Calculated properties

revTPSS predicts that ScAlRu2 (Fm-3m) has a ΔEf of -0.5 eV/atom.
PBEsol gives KSe8 (I-4m2) a ΔEf of -0.1 eV/atom.
LDA gives Hf2Nb2CN3 (P4/mmm) (remark: doubtful: it includes the strain energy of another functional's geometry) a ΔEf of -1.6 eV/atom.
PBEsol predicts that LiMgPtP (F-43m) has a ΔEf of -0.6 eV/atom.
HSE06 gives LaRuBN (P4/nmm) (remark: doubtful: it includes the strain energy of another functional's geometry) a ΔEf of -1.0 eV/atom.
TM gives AgTaCu2 (P-6m2) a ΔEf of 0.2 eV/atom.
TM gives TaNbRu2 (Imma) a ΔEf of -0.3 eV/atom.
HSE06 predicts that KGaSiS4 (I-4) has a ΔEf of -1.0 eV/atom.
HSE06 gives Ti4Nb7Mo (I4/mmm) a ΔEf of 0.1 eV/atom.
PBEsol gives BaPbCdO2Cl2 (Cm) a ΔEf of -1.7 eV/atom.
r²SCAN+SOC predicts that IrCuAl2 (Cmme) has a ΔEf of -0.7 eV/atom.
HSE06 predicts that B3 BeTe (remark: doubtful: it includes the strain energy of another functional's geometry) has a ΔEf of -0.5 eV/atom.
HSE06 gives MoTa3Nb2C3 (P3m1) (remark: doubtful: it includes the strain energy of another functional's geometry) a ΔEf of -0.6 eV/atom.
PBEsol gives BaSr5Se2Te4 (C2/m) a ΔEf of -1.8 eV/atom.
PET-OMAD-S (machine-learned potential) gives Pt4Si3Ge (R3m) a ΔEf of -0.5 eV/atom.
LDA predicts that KLa2F7 (Cmmm) (remark: doubtful: it includes the strain energy of another functional's geometry) has a ΔEf of -4.0 eV/atom.